Simulation summary

crystal	space group	system	theory	result	experimental value
C1 Hf2 N3 Zr2	R3m, rhombohedral	(11-20) surface, 4.8 Å slab	DFT-r2SCAN	WF 3.2 eV	-
Pt	-	neutral V<sub>Pt</sub>, 27-atom supercell	DFT-PBE	average DOS within approximately ±0.4 eV of the Fermi level 1.501 states/eV per atom	-
TaN	P63/mmc	(10-10) surface, 5.0 Å film	DFT-PBE	WF 4.5 eV	TaN (phase not stated): work function 4.3 eV (film, approximate, gate metal)
Nb1 O5 Ta1	Pm, monoclinic	neutral H<sub>i</sub>, 28-atom supercell	HSE06@PBE	calculated widest DOS gap near the Fermi level E<sub>F</sub> 3.389 eV; calculated ε(lowest unoccupied) − ε(highest occupied) 3.389 eV; net spin magnetisation per cell 1 μB; largest local magnetic moment (spin contribution) 0.262 μB	-